| compound | space group | case | functional | remark | net magnetic moment [μB/atom] |
|---|---|---|---|---|---|
| Ni2LaS4 | I41/a, tetragonal | ferromagnetic | PBEsol+U | - | 0.11 |
| TlMoOCl4 | C2, monoclinic | uniaxially strained by +2% along [001] | TASK | - | 0.14 |
| Fe2CoNiB4 | Pm | Amm2 order | r2SCAN | - | 0.26 |
| Ni5Co | C2/m, monoclinic | +2% (001) biaxial strain | optB88-vdW | - | 0.79 |
| Mn2BaGe2 | I4/mmm, tetragonal | AFM stacking of FM (001) layers | PBEsol | - | 0.00 |
| Mg2Sc2MnS6 | C2/m | - | PBEsol | - | 0.45 |
| FeMg2O4 | Cmmm, orthorhombic | ++− spin pattern | WC | - | 0.10 |
| Co3Ti5 | P4/mmm, tetragonal | under an applied pressure of 9 GPa | PBEsol | - | 0.04 |
| MoFeIrPb | R3m | - | r2SCAN | doubtful | 0.00 |
| HfFe6Ge6 | P6/mmm | -2.4% biaxial strain in the (10-10) plane | BLYP | - | 0.56 |
| CrBaLi2O4 | I-42m, tetragonal | ↑↑↓↓ spin order | LDA | - | 0.00 |
| AlIrCo3Ti3 | C2221, orthorhombic | - | EV93 | - | 0.37 |
| Pd6CrY | P4/mmm, tetragonal | - | HSE06 | not the ground state | 0.44 |
| GaZnCo2Pt2Hf2 | P-4m2, tetragonal | under an applied pressure of 6 GPa | PBEsol | - | 0.00 |
| NiCu2O2 | C2/c, monoclinic | ↑↑↓↓ spin order | r2SCAN | - | 0.00 |
| CrTi3N2 | Imma, orthorhombic | - | r2SCAN | - | 0.31 |